{"compound": "atomic B on the Si-terminated MnP-type RhSi(011) surface", "system": "in the b < a < c setting, B surface density 1.3 atoms/nm², global-minimum site", "method": "rev-vdW-DF2", "height h of B above the top atoms of the bare surface [Å]": 0.29, "r(B–nearest Si) [Å]": 2.00, "r(B–nearest Rh) [Å]": 2.28, "q_Bader(B) [e]": -0.63}
{"compound": "transition state for B diffusion into the stepped Ru(10-15) surface", "system": "1.0 B/nm², most stable surface site ↔ most stable subsurface site within the top 2.15 Å", "method": "rev-vdW-DF2", "remark": "the highest saddle may be that of a move along the surface; the saddle leads to a state with a displaced host atom", "height h of B above the top atoms of the bare surface [Å]": -0.51, "r(B–nearest Ru) [Å]": 2.02, "q_Bader(B) [e]": 0.02}